DFT-HSE06 predicts that ZnTa2O6 [P42/mnm] (-3% uniaxial strain along [001]) has a theoretical smallest direct gap of 4.514 eV. In the lab, unstrained ZnTa2O6 (Pbcn) shows a band gap of 4.36 eV.
DFT-r2SCAN gives BaSrCu4 [Immm] (remark: without LO-TO splitting) a top optical phonon of 171 cm-1.
PBEsol+SOC predicts that Pt5SiAs [P4/mmm] has a density of states within about 0.2 eV of the Fermi level of 0.559 states/eV per atom.
PET-OMAD-S (machine-learned potential) predicts that ordered AlP0.25As0.75 [I-42m, no. 121] has an elastic constant C44 of 49.12 GPa, a Poisson's ratio (Hill average) of 0.276, a Vickers hardness (empirical estimate) of 5.640 GPa, a longitudinal speed of sound in a polycrystal of 5.963 km/s, a transverse speed of sound in a polycrystal of 3.317 km/s and an elastic Debye temperature of 391.1 K.
DFT-r2SCAN predicts that CdBa2Se2F2 [P-4m2, no. 115] has a static permittivity of 11.4.
DFT-HSE06 gives RhW [Pmma, no. 51] (+1.2% biaxial strain in the (010) plane) a volume of 14.7 Å³/atom.
rev-vdW-DF2 predicts that MoWS3Se [P3m1, no. 156] (at 1 GPa) has a volume of 18.2 Å³/atom.
PET-OMat-S (machine-learned potential) predicts that Ti2InC [R3m, no. 160] has a volume of 15.2 Å³/atom.
optB88-vdW predicts that ZrHfSe2Te2 [P-3m1, no. 164] has a lowest optical phonon at the zone centre (negative if imaginary) of 17.86 cm⁻¹.
PET-OMat-S (machine-learned potential) gives Al3PtHf2 [Cmmm, no. 65] (remark: without LO-TO splitting) a top optical phonon of 312 cm-1.
DFT-r2SCAN gives ordered Ga0.5Al0.5As [P3m1, no. 156] (+1.5% biaxial strain in the (0001) plane, other dimensions held) an energy relative to the unstrained cell of 5.659 meV/atom and a mean in-plane stress, positive in tension of 2.630 GPa.
r²SCAN0 predicts that Ga2MgSiN4 [I-42m, no. 121] (-3% biaxial strain in the (001) plane) has a theoretical smallest direct gap of 5.600 eV.
PET-OMat-S (machine-learned potential) gives CdPt5P [P4/mmm] (remark: without LO-TO splitting) a top optical phonon of 306 cm-1.
vdW-DF2 predicts that Tl2O2FI [Pmm2, no. 25] has a volume of 22.7 Å³/atom.
DFT-r2SCAN gives Al2RuZr [F-43m, no. 216] a hole mass (harmonic mean over directions) of 0.451 m_e.
DFT-r2SCAN predicts that CdCuAgSiSe4 [I-4, no. 82] has a volume of 24.0 Å³/atom.